Task: estimate the RPBE result for an isolated Ag adatom at the A-type step (square microfacet) of Ir(111) (remark: the same calculation in r2SCAN+rVV10 missed its lab check on metal adatoms).
Answer: adsorption energy at the step's foot, from the free atom (negative if bound) -2.606 eV

Task: estimate the RPBE result for an isolated In adatom at the A-type step (square microfacet) of Pd(111) (remark: the same calculation in r2SCAN+rVV10 missed its lab check on metal adatoms; the slab's magnetism may be an artefact).
Answer: adsorption energy at the step's foot, from the free atom (negative if bound) -3.693 eV